orthorhombic Bi2Se3, uniaxial strain ε = -1.5% along [010] by r2SCAN meta-GGA -> computed band gap 1.30 eV; vs experimental value: unstrained Bi2Se3 (tetradymite, R-3m): band gap = 0.27 eV (298 K)
orthorhombic YBiO2Se (space group Cmcm, orthorhombic), ε_biax = +1.2% in the (100) plane by M06-SX -> computed smallest direct gap 2.971 eV
A15 Nb3Si by GGA-PBEsol -> density of states within about 0.2 eV of the Fermi level 1.308 states/eV per atom
tetragonal CuFeBi (space group P4/nmm, tetragonal), +1.6% strain along [001], no Poisson relaxation by DFT-LDA (remark: doubtful) -> magnetocrystalline anisotropy (positive for an easy axis) -0.306 meV/atom, magnetocrystalline anisotropy per volume (positive for an easy axis) -2.990 MJ/m³